Simulation summary

formula & symmetry & theory & result \\
\hline
S3 Se1 Sn2 & Pmn21, no. 31 & r2SCAN+rVV10 & hole density-of-states effective mass 2.0 m0; effective valence band density of states (300 K) 7e+19 per cm³; splitting of the top two valence bands 0.03 eV \\
F4 H8 Mg1 N2 & P21/c, no. 14 & r2SCAN+rVV10 & hole density-of-states effective mass 5.9 m0; effective valence band density of states (300 K) 3.6e+20 per cm³; splitting of the top two valence bands 0.18 eV \\
CoSb2Se4 & C2/m & r2SCAN+rVV10 & hole density-of-states effective mass 1.1 m0; effective valence band density of states (300 K) 3e+19 per cm³; splitting between the top valence band and the next same-spin band 0.25 eV \\
C12H14CaN2O8 & C2/m, no. 12 & r2SCAN+rVV10 & hole density-of-states effective mass 2.1 m0; effective valence band density of states (300 K) 7.5e+19 per cm³; splitting of the top two valence bands 0.27 eV \\
Bi2 I1 S4 Sb1 & C2/m, no. 12 & r2SCAN+rVV10 & hole density-of-states effective mass 0.62 m0; effective valence band density of states (300 K) 1.2e+19 per cm³; splitting of the top two valence bands 0.58 eV \\
Br2 Ca1 O1 & Cm, no. 8 & DFT (r2SCAN) & hole density-of-states effective mass 2.2 m0; effective valence band density of states (300 K) 8.3e+19 per cm³; splitting of the top two valence bands 0.17 eV \\
F1 S2 Sb1 Sr1 & P-1, no. 2 & r2SCAN+rVV10 & hole density-of-states effective mass 5.4 m0; effective valence band density of states (300 K) 3.1e+20 per cm³; splitting of the top two valence bands 0.01 eV \\
H2 O4 Ra1 Sn2 & P21/m, no. 11 & r2SCAN+rVV10 & hole density-of-states effective mass 2.5 m0; effective valence band density of states (300 K) 1e+20 per cm³; splitting of the top two valence bands 0.51 eV \\
KAl2(PO4)2F·4H2O & Pba2 & r2SCAN+rVV10 & hole density-of-states effective mass 21 m0; effective valence band density of states (300 K) 2.3e+21 per cm³; splitting of the top two valence bands 0.00 eV \\
Br6 Mn1 V2 & C2/m, no. 12 & r2SCAN+U+rVV10 & hole density-of-states effective mass 4.9 m0; effective valence band density of states (300 K) 2.7e+20 per cm³; splitting between the top valence band and the next same-spin band 0.04 eV \\
RbNpH2Br8 & P-1 & r2SCAN+rVV10 & hole density-of-states effective mass 7.3 m0; effective valence band density of states (300 K) 5e+20 per cm³; splitting between the top valence band and the next same-spin band 0.22 eV \\
C7H6N4Zn & C2/c, no. 15 & r2SCAN+rVV10 & hole density-of-states effective mass 8.9 m0; effective valence band density of states (300 K) 6.7e+20 per cm³; splitting of the top two valence bands 0.08 eV \\